Zn2HgSe2Te [Cm], +2.25% shear strain between [100] and [010]
functional: r2SCAN
strain energy E$_{s}$: 0.844 meV atom⁻¹
shear component of the stress tensor: 0.480 GPa

baddeleyite-type TaNO, +1% equibiaxial strain in (001)
functional: r2SCAN
strain energy E$_{s}$: 3.721 meV atom⁻¹
average in-plane stress (tensile positive): 5.497 GPa

MgNaAgSnS$_{4}$ [I-4], +2.4% strain along [001], no Poisson relaxation
functional: PBEsol
strain energy E$_{s}$: 2.340 meV atom⁻¹
uniaxial stress σ (positive in tension): 1.272 GPa

1T-TiS$_{2}$ [P-3m1], +1.2% shear deformation between [1-100] and [11-20]
functional: r2SCAN+D3(BJ)
strain energy E$_{s}$: 0.538 meV atom⁻¹
shear component of the stress tensor: 0.745 GPa

CdHgZn2S4 [Cm], -0.75% uniaxial strain along [010]
functional: r2SCAN
strain energy E$_{s}$: 0.259 meV atom⁻¹
uniaxial stress σ (positive in tension): -0.493 GPa

Be$_{2}$SnSiP$_{4}$ [I-4], +2% equibiaxial strain in (001)
functional: vdW-DF3-opt1
strain energy E$_{s}$: 6.629 meV atom⁻¹
average in-plane stress (tensile positive): 2.900 GPa

MgCu$_{2}$GeSe$_{4}$ [I-42m], under uniaxial strain of -1.5% in the [001] direction
functional: PBEsol
strain energy E$_{s}$: 0.599 meV atom⁻¹
uniaxial stress σ (positive in tension): -0.566 GPa

MgWS$_{4}$ [P2/c], (100) biaxial strain, ε$_{∥}$ = -4.5%, ε$_{⊥}$ = 0
functional: PBEsol
strain energy E$_{s}$: 46.67 meV atom⁻¹
average in-plane stress (tensile positive): -9.157 GPa

chalcopyrite ZnGeAs$_{2}$, under uniaxial strain of -1% in the [100] direction
functional: r2SCAN
strain energy E$_{s}$: 0.557 meV atom⁻¹
uniaxial stress σ (positive in tension): -0.786 GPa

AlB2N3 [I-4m2], +1.5% biaxial strain in the (110) plane
functional: SevenNet-0 (machine-learned potential)
strain energy E$_{s}$: 4.677 meV atom⁻¹
average in-plane stress (tensile positive): 6.704 GPa

MgZnO$_{2}$ [P3m1], under uniaxial strain of +1.5% in the [0001] direction
functional: PBEsol
strain energy E$_{s}$: 0.784 meV atom⁻¹
uniaxial stress σ (positive in tension): 1.754 GPa

NaLi$_{2}$BiBr$_{6}$ [R-3], +1.5% equibiaxial strain in (0001)
functional: PET-MAD-S 1.6+D3(BJ) (machine-learned potential)
strain energy E$_{s}$: 1.599 meV atom⁻¹
average in-plane stress (tensile positive): 0.596 GPa

Sr2AlAsO6 [Fm-3m], +2% uniaxial strain along [111]
functional: r2SCAN
strain energy E$_{s}$: 5.122 meV atom⁻¹
uniaxial stress σ (positive in tension): 7.550 GPa

GaAlP2 [R3m], +1.5% biaxial strain in the (0001) plane, other dimensions held
functional: PBEsol
strain energy E$_{s}$: 5.816 meV atom⁻¹
average in-plane stress (tensile positive): 2.994 GPa

Ge$_{3}$S$_{5}$Se [Cm], +2% equibiaxial strain in (001)
functional: rVV10
strain energy E$_{s}$: 3.563 meV atom⁻¹
average in-plane stress (tensile positive): 1.289 GPa

GaAl$_{2}$BN$_{4}$ [I-42m], -2% equibiaxial strain in (001)
functional: vdW-DF2
strain energy E$_{s}$: 9.090 meV atom⁻¹
average in-plane stress (tensile positive): -7.442 GPa

InGaS$_{2}$ [Pmn2$_{1}$], under uniaxial strain of -2.4% in the [010] direction
functional: r2SCAN
strain energy E$_{s}$: 3.614 meV atom⁻¹
uniaxial stress σ (positive in tension): -1.905 GPa

InGa$_{3}$P$_{3}$Sb [P3m1], +1.6% equibiaxial strain in (11-20)
functional: PBEsol
strain energy E$_{s}$: 5.004 meV atom⁻¹
average in-plane stress (tensile positive): 2.167 GPa

scheelite SrWO4 [I41/a], -1.5% uniaxial strain along [110]
functional: MACE-MPA-0 (machine-learned potential)
strain energy E$_{s}$: 0.960 meV atom⁻¹
uniaxial stress σ (positive in tension): -1.324 GPa

Cd$_{5}$S$_{4}$Se [Cm], +4.5% strain along [010], no Poisson relaxation
functional: PET-OMat-S (machine-learned potential)
strain energy E$_{s}$: 12.94 meV atom⁻¹
uniaxial stress σ (positive in tension): 3.328 GPa

GaBNP [Pmc2$_{1}$], -3.6% strain along [100], no Poisson relaxation
functional: PBEsol
strain energy E$_{s}$: 16.32 meV atom⁻¹
uniaxial stress σ (positive in tension): -12.42 GPa

NbPO5 [P4/nmm], +1.6% biaxial strain in the (100) plane
functional: PBEsol
strain energy E$_{s}$: 4.394 meV atom⁻¹
average in-plane stress (tensile positive): 3.474 GPa

HgPtCl6 [C2/m], +1.5% uniaxial strain along [001]
functional: MACE-MPA-0+D3(BJ) (machine-learned potential)
strain energy E$_{s}$: 0.388 meV atom⁻¹
uniaxial stress σ (positive in tension): 0.322 GPa

2H-MoTe$_{2}$, -3% equibiaxial strain in (0001)
functional: BEEF-vdW
strain energy E$_{s}$: 22.07 meV atom⁻¹
average in-plane stress (tensile positive): -4.511 GPa

Li$_{2}$AgAsS$_{4}$ [I-42m], +4.5% equibiaxial strain in (100)
functional: PBEsol
strain energy E$_{s}$: 9.319 meV atom⁻¹
average in-plane stress (tensile positive): 1.643 GPa

Sn$_{2}$Ge$_{7}$Si$_{3}$ [P3m1], +1.5% shear deformation between [1-100] and [11-20]
functional: PET-OMat-S (machine-learned potential)
strain energy E$_{s}$: 0.577 meV atom⁻¹
shear component of the stress tensor: 0.519 GPa

wurtzite GaN [P6$_{3}$mc], +4.5% shear deformation between [1-100] and [11-20]
functional: PET-MAD-S 1.6 (machine-learned potential)
strain energy E$_{s}$: 7.847 meV atom⁻¹
shear component of the stress tensor: 4.962 GPa

RbKO2 [C2/c], +2.25% uniaxial strain along [001], other dimensions held
functional: PET-MAD-S 1.6+D3(BJ) (machine-learned potential)
strain energy E$_{s}$: 1.442 meV atom⁻¹
uniaxial stress σ (positive in tension): 0.971 GPa

hexagonal InN, +4.5% shear deformation between [1-100] and [0001]
functional: rev-vdW-DF2
strain energy E$_{s}$: 4.497 meV atom⁻¹
shear component of the stress tensor: 1.995 GPa

B2NP [P-4m2], +2% uniaxial strain along [001]
functional: GFN1-xTB (tight binding)
strain energy E$_{s}$: 4.322 meV atom⁻¹
uniaxial stress σ (positive in tension): 7.858 GPa

cubic Cu$_{3}$N, +3% strain along [111], no Poisson relaxation
functional: PBEsol
strain energy E$_{s}$: 4.337 meV atom⁻¹
uniaxial stress σ (positive in tension): 4.453 GPa

HgTe [F-43m], under uniaxial strain of -0.5% in the [110] direction
functional: r2SCAN
strain energy E$_{s}$: 0.083 meV atom⁻¹
uniaxial stress σ (positive in tension): -0.165 GPa